a 4-atom Pt cluster on Rh(111), lowest heaped or upright form by DFT (PBEsol) => minimum Pt-Pt interatomic distance in the cluster 2.55 Å, shortest interatomic distance to Rh in the surface 2.53 Å, overall charge state of the cluster from Bader charge analysis -0.40 e, m$_{s}$ of the cluster (Hirshfeld, net) 0.0 Bohr magnetons, adhesion energy relative to the free cluster frozen in its supported geometry (positive = bound) 9.85 eV
Pt_3 on W(110)-(2×1)-O (0.5 ML, threefold hollow sites), lowest heaped or upright form by r²SCAN+rVV10 => minimum Pt-Pt interatomic distance in the cluster 2.48 Å, shortest interatomic distance to W in the surface 2.50 Å, overall charge state of the cluster from Bader charge analysis -1.21 e, m$_{s}$ of the cluster (Hirshfeld, net) 0.0 Bohr magnetons, adhesion energy relative to the free cluster frozen in its supported geometry (positive = bound) 9.07 eV
Pt2 on θ-TaN(0001) terminated by a full NH layer in place of the next N, lowest heaped or upright form by DFT (PBEsol) (remark: an idealized termination) => minimum Pt-Pt interatomic distance in the cluster 2.31 Å, shortest interatomic distance to N in the surface 2.09 Å, overall charge state of the cluster from Bader charge analysis -0.14 e, m$_{s}$ of the cluster (Hirshfeld, net) 0.0 Bohr magnetons, adhesion energy relative to the free cluster frozen in its supported geometry (positive = bound) 2.29 eV